Calculated properties

w-boron nitride (P6_3mc) was studied in GGA-PBEsol, where its calculated band gap equals 4.9 eV. When BN (h-BN, P63/mmc) is measured, the band gap is 5.97 eV (approximate).
The (11-20) surface plane of ordered Ga0.75Al0.25N (P3m1) (4.7 Å film) was studied in GGA-PBEsol, where its calculated band gap equals 1.4 eV. Measurements on Ga0.75Al0.25N (alloy, amorphous) find an optical gap of 4.1 eV (film, from transmission cutoff near 300 nm, UV-visible transmission).
Within DFT-LDA, the (110) surface plane of Heusler MnRh2Sn (Fm-3m) (6.6 Å film) is found to have a calculated band gap of 0.0 eV.
Within r2SCAN meta-GGA, stannic oxide (P4_2/nmc) is found to have a calculated band gap of 1.7 eV. Experiment gives SnO2 (phase not stated) a band gap of 3.5 eV (approximate value, undoped n-type).